First-principles data

According to GGA-PBEsol, CaRhSiN (P4/nmm) has a near-Fermi-level density of states (DOS, window half-width ≈ 0.2 eV) of 0.177 states/eV per atom, a VRH shear modulus G of 59.03 GPa, a Young's modulus (Voigt–Reuss–Hill average) of 153.2 GPa, a c11 of 161.5 GPa, a c12 of 99.80 GPa and a c13 of 96.73 GPa.
According to PET-OMAD-S (machine-learned potential), the (010) face of silicon(IV) sulfide (Pna21) (11.6-Å-thick slab) has a surface formation energy of 0.65 J m⁻².
At the r²SCAN level, In_Ta (7-fold site) in Ta3B4 (Immm) (x_In = 6.67%) shows an a-axis lattice constant of 3.119 Å, a unit cell dimension b of 3.312 Å, a c-axis lattice parameter of 14.09 Å, an average distance from the dopant site to its 7 nearest neighbors of 2.504 Å and a change in average atomic volume of 0.944 %.
According to r²SCAN, Zr_Ti (8-fold site) in Ti5Si3O (P63/mcm) (x_Zr = 3.33%) has an a-axis lattice constant of 7.425 Å, a c-axis lattice parameter of 5.149 Å, an average distance from the dopant site to its 8 nearest neighbors of 2.655 Å and a change in average atomic volume of 1.010 %.
At the HSE level, the (110) face of RuCo2Al3 (P4/mmm) (8.2-Å-thick slab) shows a computed bandgap of 0.00 eV.
According to HSEsol, Be_Sn in IrSn (P-3m1) (substituted fraction x = 1/18) has a near-Fermi-level density of states (DOS, window half-width ≈ 0.4 eV) of 0.284 states/eV per atom.
At the AM05 level, Au_Cu (site 2 of 2) in YbCu2 (P63/mmc) (x_Au = 12.5%) (remark: doubtful: the average over energy may be far from the value at the Fermi level itself, and can even change the other way) shows a near-Fermi-level density of states (DOS, window half-width ≈ 0.4 eV) of 0.473 states/eV per atom.
At the r²SCAN level, the (010) face of Pd4Cu3In2 (C2/m) (6.0-Å-thick slab) shows a work function φ of 4.64 eV.
At the TASK level, LaAgOSe (P4/nmm) shows a computed minimum vertical band gap of 2.245 eV.
According to GGA-PBEsol, Cd_In in InAl5PAs5 (P3m1) (substituted fraction x = 1/4) has a ΔE_sub of 0.53 eV.
At the GGA-PBEsol level, CaCoNiSi2 (I-4m2) shows a near-Fermi-level density of states (DOS, window half-width ≈ 0.2 eV) of 0.728 states/eV per atom, a VRH shear modulus G of 64.22 GPa, a Young's modulus (Voigt–Reuss–Hill average) of 163.2 GPa, a c11 of 197.1 GPa, a c12 of 58.85 GPa and a c13 of 91.72 GPa.
According to r2SCAN+SOC, neutral v_Ga (site 1 of 4) in Y2ScGa9 (P4/mmm) (24-atom supercell, elemental reference states) (remark: doubtful: it includes the strain energy of another functional's geometry) has a defect formation energy of 0.90 eV.
According to r2SCAN+rVV10, In_Sn in NbSnS2Se2 (P-3m1) (substituted fraction x = 1/4) has a near-Fermi-level density of states (DOS, window half-width ≈ 0.4 eV) of 0.371 states/eV per atom.
At the HSE12s level, Y5Sn3 (P63/mcm) shows a near-Fermi-level density of states (DOS, window half-width ≈ 0.4 eV) of 0.499 states/eV per atom.
According to r²SCAN, S_P (site 2 of 4) in In6GaP7 (P1) (substituted fraction x = 1/14) has a computed max. energy gap near EF of 0.915 eV and a computed energy gap between occupied and unoccupied states of 0.000 eV.
According to MACE-MPA-0 (machine-learned potential), a neutral Sc-on-Y antisite in YScPd (P31m) (27-atom cell, from the pure elements) has a defect formation energy of 0.17 eV.
At the r²SCAN level, the (11-20) face of Mg2Cd3Te5 (R3m) (4.6-Å-thick slab) shows an electron affinity (EA) of 3.12 eV.
At the r²SCAN level, Ca substituting for Sr in Ruddlesden-Popper Sr2TiO4 (I4/mmm) (1 in 10) shows an a-axis lattice constant of 3.887 Å, a c-axis lattice parameter of 12.55 Å, an average distance from the dopant site to its 9 nearest neighbors of 2.647 Å and a change in average atomic volume of -0.855 %.
At the MACE-MPA-0 (machine-learned potential) level, B3PAsSb (Cm) shows a VRH shear modulus G of 61.12 GPa, a Young's modulus (Voigt–Reuss–Hill average) of 160.6 GPa, an isotropic Poisson ratio (VRH) of 0.314, an empirically estimated Vickers hardness of 9.230 GPa, a longitudinal acoustic velocity (polycrystalline average) of 6.740 km s⁻¹ and a shear sound speed (polycrystalline) of 3.512 km s⁻¹.
According to PET-MAD-S 1.6 (machine-learned potential), Al_Ge (site 2 of 3) in Ge3Sb2SeTe5 (P1) (substituted fraction x = 1/9) (remark: doubtful: it includes the strain energy of another functional's geometry) has a ΔE_sub of -0.64 eV.
According to vdW-DF2, YCu6O8Cl (Fm-3m) has a near-Fermi-level density of states (DOS, window half-width ≈ 0.4 eV) of 0.473 states/eV per atom.
At the SevenNet-0 (machine-learned potential) level, MgY2CoO6 (R-3) shows a V/N of 11.1 A^3/atom.
At the HSE level, the (100) surface of CaHOF (Pmn21) (8.8 Å film) shows a computed bandgap of 5.51 eV.
At the r²SCAN level, the (110) face of InSnI3 (C2/m) (12.9-Å-thick slab) shows an electron affinity (EA) of 3.62 eV.